compound & system & theory & remark & thermodynamic threshold (T = 0 K) [eV] \\
\hline
gas-phase dissociative electron attachment e⁻ + NbMe3 → NbMe2⁻ + CH3 & - & PBE0-D3(BJ)//ωB97X-D3(BJ) & not checked against measurements; a ground state's spin is unsure & 2.06 \\
the gas-phase dissociative ionization e⁻ + SiF(OH)2 → SiF(OH) + OH⁺ + 2 e⁻ & - & ωB97M-V//ωB97X-D3(BJ) & not checked against measurements & 16.16 \\
gas-phase electron-impact dissociative ionization e + TiOI → TiO⁺ + I + 2e & - & PBE0-D3(BJ)//ωB97X-D3(BJ) & not checked against measurements & 10.20 \\
gas-phase dissociative ionization e⁻ + SiEtF → SiF + C2H5⁺ + 2 e⁻ & - & B2GP-PLYP-D3(BJ)//ωB97X-D3(BJ) & not checked against measurements & 11.03 \\
gas-phase dissociative ionization e⁻ + AsCl2(NHtBu) → AsCl(NHtBu)⁺ + Cl + 2 e⁻ & - & PBE0-D3(BJ)//ωB97X-D3(BJ) & not checked against measurements & 10.09 \\
electron-induced dipolar dissociation of gaseous TeCl(NCO) into TeCl⁺ and NCO⁻ & - & CCSD(T)//ωB97X-D3(BJ) & not checked against measurements & 7.78 \\
formation of the SbF$_2$⁺/H⁻ ion pair in electron collisions with free SbHF$_2$ molecules & - & CCSD(T)//ωB97X-D3(BJ) & not checked against measurements & 10.59 \\
CN + F⁺ + 2e⁻ channel in the electron ionization of gas-phase FCN & parent molecule: cyanogen fluoride & ωB97M-V//ωB97X-D3(BJ) & unsure, as CCSD(T) disagrees & 22.94 \\